Computed values

Mg$_3$HgZn$_2$S$_6$ in Cm, monoclinic; PET-OMAD-S (machine-learned potential); atomic volume: 21.8 Å3/atom
Ca$_8$Te$_3$SeF$_8$ in C2/m, monoclinic; r2SCAN; D$_{calc}$: 4.059 g/cm³; mean NN distance: 2.525 Å; a: 11.10 Å; lattice constant b: 11.10 Å; c: 6.796 Å; conventional unit-cell parameter β: 114.0 deg
C$_8$H$_2$Cl$_4$O$_4$ in C2/m, monoclinic, pressurized to 1.5 GPa; G0W0+BSE; lowest direct exciton binding energy: 1.842 eV; excitation energy of the lowest-lying bright excitonic state: 4.178 eV; BSE refractive index at 589 nm: 1.853
Ga$_2$AlB$_2$N$_5$ in Imm2, orthorhombic, applied [010]–[001] shear of +3.6%; HSE06; strong-absorption edge at α = 10 × 10⁴ cm⁻¹: 5.536 eV; reflectance at 589 nm: 13.87 %; refractive index at 589 nm: 2.187; absorption index k at 589 nm: 0.000; refractive index at 193 nm: 2.688; absorption index k at 193 nm: 0.364
ordered MnSe$_{0.2}$Te$_{0.8}$ in I-4m2, tetragonal; TM (remark: not the ground state; doubtful: it includes the strain energy of another functional's geometry); ΔE$_f$: -0.04 eV atom⁻¹
BiIn2FeO6 in R3; r²SCAN+rVV10 (remark: not the ground state); CBM effective mass: 2.58 m0
In$_4$PbGe$_3$Te$_4$ in Pm, monoclinic, +2.25% biaxial (001) strain at constant perpendicular cell length; HSE06+D3(BJ); strain energy per atom: 7.218 meV per atom; average in-plane stress (tensile positive): 1.666 GPa
UCo$_2$Ni$_2$In in Pm, monoclinic; r2SCAN; atomic volume: 13.8 Å3/atom
Ge6Si3C in I-4m2; BLYP (remark: doubtful); density of states within about 0.2 eV of the Fermi energy: 0.033 states/eV per atom
Ge$_4$Si$_5$C$_3$ in Pm, monoclinic, pressurized to 4 GPa; HSE06; atomic volume: 15.4 Å3/atom
KLiZn$_3$O$_4$ in Cm, monoclinic, +0.5% equibiaxial strain in (001); r2SCAN; computed lowest direct bandgap: 2.164 eV
ZnGa2GeO6 in P-3m1; rev-vdW-DF2; Hill shear modulus: 41.80 GPa; Hill-averaged Young's modulus: 107.2 GPa; c$_{11}$: 244.1 GPa; c$_{12}$: 111.0 GPa; c$_{13}$: 35.49 GPa; c$_{33}$: 67.53 GPa
Cs2SiH6 in Fm-3m; RPA@r²SCAN; ΔE$_f$: -0.27 eV atom⁻¹
ordered Cd$_{0.8}$Zn$_{0.2}$Se in I-4, tetragonal; Stillinger-Weber (force field); atomic volume: 26.6 Å3/atom
PuRhGa in P-62m, hexagonal; r2SCAN (remark: not the ground state); density of states within about 0.2 eV of the Fermi energy: 1.173 states/eV per atom; DOS spin polarization near E$_F$: 48.45 %; highest spin magnetic moment among all atomic sites: 5.072 μB
wurtzite-stannite Cu$_2$CdSiSe$_4$; PBEsol; ΔE$_f$: -0.36 eV atom⁻¹